Hf5 K4 O12 in P-3m1; r2SCAN; total magnetic moment per atom 0.00 Bohr magnetons per atom
kotulskite (PdTe) in P63/mmc; revTPSS; enthalpy of formation -0.33 eV/atom [lab value: formation enthalpy -37.7 kJ/mol, or -0.195 eV/atom (kotulskite, 298.15 K)]
Pt2InTe3 in P-3m1; r2SCAN+rVV10; surface energy of the most stable facet and termination 0.34 J m-2
Sc6TeO12 in R-3; HSE06; computed direct band gap 5.41 eV
Cu1 Pt8 in I4/mmm; r2SCAN; volume 14.9 Å³/atom
Be1 Ge2 N4 Zn1 in Pc; HSE06; volume 10.2 Å³/atom
NaMn7O12 in Im-3; r2SCAN; G-modulus 93 GPa; Young's modulus of elasticity 243 GPa
Ba3 Bi1 P1 in P2_1/c; HSE06; computed band gap 1.11 eV